First-principles data

orthorhombic Mn₇Ni₂Al₇ in Pmmm was studied in r2SCAN (remark: the magnetic order is undecided), where its net spin moment equals 0.7 μB/atom.
Within r2SCAN+rVV10, tetragonal CdAl₂SiAs₄ in I4̄2m is found to have a volume per atom of 23 Å³/atom.